Computed values

MoNiSi [#62]; r2SCAN; volume: 12.6 Å^3/atom